DFT results

At the DFT (r2SCAN) level, an H atom (neighbours Ga at 1.64 Å (which has 3 O), Ga at 1.87 Å (4 O); nearest O at 2.50 and 2.59 Å) at an O vacancy holding one H (charge +1; as H on metal; the missing O was bonded to 3 Ga; nearest metals Ga at 1.8 Å, Ga at 2.0 Å, Ga at 2.3 Å, Ga at 3.3 Å and Zn at 3.4 Å) in amorphous Ga-Zn mixed oxide with a molar Ga-to-Zn ratio of 2:1 (remark: such values missed their lab check, which had only other elements; a learned potential made the glass) shows a C_Q (e²qQ/h) of ²H of 0.079 MHz and a η<sub>Q</sub> of 0.22.
At the HSE06 on r2SCAN geometries level, an H atom (of a hydroxyl; nearest O at 1.018 and 1.67 Å; its O has Ga at 1.93 Å (which has 4 O), In at 2.25 Å (5 O), Zn at 2.27 Å (4 O)) at interstitial H (charge -1; as a hydroxyl; nearest metals Zn at 2.4 Å, Ga at 2.5 Å, In at 2.6 Å, In at 2.7 Å and Zn at 3.0 Å) in InGaZnO<sub>4</sub> (amorphous, quench rate = 3 K/ps) (remark: such values missed their lab check, which had only other elements; a learned potential made the glass; it may ionize in a larger cell; metals trap two of the electrons, and in HSE06 such forms are almost never as stable as charge +1; includes a lasting rearrangement of the glass) shows a C_Q (e²qQ/h) of ²H of 0.160 MHz and a η<sub>Q</sub> of 0.04.